First-principles data

[GGA-PBEsol] CaZr5N6 (space group C2/m): cell volume per atom = 12.0 Å^3/atom
[SOGGA11] MgPtPdAg (space group Pmmm, No. 47): average DOS within approximately ±0.4 eV of the Fermi level = 0.420 states/eV per atom
[BLYP] (112̄0) Ru₂Co surface (space group P6̄m2, No. 187), 7.9 Å film: average DOS within approximately ±0.2 eV of the Fermi level = 1.468 states/eV per atom, spin polarisation in the vicinity of the Fermi level = -17.28 %, largest local magnetic moment (spin contribution) = 1.664 μB
[GGA-PBEsol] (110) Sc₄FeZn₃ surface (space group P4/mmm, No. 123), 11.3 Å film: average DOS within approximately ±0.2 eV of the Fermi level = 1.024 states/eV per atom, spin polarisation in the vicinity of the Fermi level = -13.38 %, largest local magnetic moment (spin contribution) = 1.258 μB
[HSE] TaNb2Co9 (space group R-3m), (0001) surface, 12.3 Å film: average DOS within approximately ±0.2 eV of the Fermi level = 0.290 states/eV per atom, spin polarisation in the vicinity of the Fermi level = -6.92 %, largest local magnetic moment (spin contribution) = 1.783 μB
[HSE03] Ca₃Cu₂Zn₂Sb₄ (space group P3̄m1, No. 164), neutral antisite Zn on the Cu sublattice, 44-atom cell: average DOS within approximately ±0.4 eV of the Fermi level = 0.178 states/eV per atom
[HISS] HfZr₂Ni₄Bi₄ (space group Fmm2, No. 42): computed largest energy gap near the Fermi level = 0.583 eV, computed energy separation between the highest filled and lowest empty states = 0.583 eV
[r²SCAN] CdZn2O3 (space group I-4m2), (100) surface, 6.6 Å film: computed direct band gap = 1.110 eV
[HSEsol] (112̄0) TlCdSbCl₆ surface (space group P312, No. 149), 6.8 Å film: computed VBM–CBM gap = 4.51 eV
[r²SCAN] (101) Ca₂MgCu₄ surface (space group I4/mcm, No. 140), 9.0 Å film: surface formation energy = 0.93 J m-2
[rev-vdW-DF2] TiMoS₄ (space group P6̄m2, No. 187), substitutional Sb on the Ti site, 1 in 4: average DOS within approximately ±0.4 eV of the Fermi level = 0.265 states/eV per atom
[AM05] ZrNiSi (space group Pnma) (remark: doubtful: the average over energy may be far from the value at the Fermi level itself, and can even change the other way): average DOS within approximately ±0.4 eV of the Fermi level = 0.490 states/eV per atom
[r2SCAN+SOC] (101) Sc₃Pt₂In surface (space group P4/mmm, No. 123), 12.6 Å film (remark: doubtful: it includes the strain energy of another functional's geometry): surface formation energy = 1.52 J m-2
[MACE-MPA-0 (machine-learned potential)] Y₃InO (space group P6₃/mmc, No. 194): formation enthalpy = -1.47 eV per atom
[HSE] BiTeO4 (space group C2): computed largest energy gap near the Fermi level = 3.856 eV, computed energy separation between the highest filled and lowest empty states = 3.856 eV
[GGA-PBEsol] Y₂Ni₆Al₃Tl (space group C2/m, No. 12): cell volume per atom = 15.2 Å^3/atom
[GGA-PBEsol] Zr₃N₂ (space group C2/m, No. 12), substitutional Ti on the Zr site (site 1 of 2), 1 in 21: average DOS within approximately ±0.4 eV of the Fermi level = 0.468 states/eV per atom
[r2SCAN+SOC] (112̄0) Au₃In₄Bi₃ surface (space group P3m1, No. 156), 6.7 Å film (remark: doubtful): average DOS within approximately ±0.2 eV of the Fermi level = 0.302 states/eV per atom
[r2SCAN+rVV10] (110) lanthanum antimonide surface (space group P4/mmm, No. 123), 11.7 Å film (remark: doubtful): vacuum work function = 3.49 eV
[r²SCAN] HfMo11Ge4 (space group C2), middle pair: closest separation of the Hf atom pair = 3.091 angstrom
[r2SCAN+SOC] Ba₂SnTe₃ (space group P3̄m1, No. 164) (remark: doubtful): directionally averaged hole effective mass (harmonic mean) = 0.439 m0
[SG4] (101̄1) iridium surface (space group R3̄m, No. 166), 11.7 Å film (remark: doubtful: it includes the strain energy of another functional's geometry): surface formation energy = 2.92 J m-2
[GGA-PBEsol] (101̄0) TiMnGaC surface (space group P6₃mc, No. 186), 5.1 Å film: mean nearest-neighbor separation = 2.093 angstrom, height difference between the highest and lowest nuclei in the film = 5.799 angstrom, closest atom–atom distance = 1.882 angstrom
[PBEsol+D3(BJ)] Bi3Se4 (space group R-3m): average DOS within approximately ±0.4 eV of the Fermi level = 0.361 states/eV per atom